DFT results

crystal & symmetry & system & method & magnetic moment [Bohr magnetons per atom] \\
\hline
FeNiTe & P-3m1 & sheet, 2 layers & LDA & 0.77 \\
NiBiO4 (110) surface & I41md & d_slab = 4.7 Å & r2SCAN & 0.17 \\
FePt2Ni2 & R3m & (11-20) surface, 9.3 Å film & optB88-vdW & 0.96 \\
ScCr2Te4 (110) surface & C2/m & d_slab = 11.3 Å & HSE06 & 1.00 \\
MnGe2 (100) surface & I4/mcm & d_slab = 11.7 Å & HSE06 & 1.13 \\
Co2Pt & Pnma & (100) surface, 10.3 Å film & LDA & 1.30 \\
Co2NiCu (11-20) surface & R3m & d_slab = 6.2 Å & HSE06 & 1.22 \\
Fe2CuAl3 & - & (110)-oriented film, thickness: approx. 8 Å & PBEsol & 0.34 \\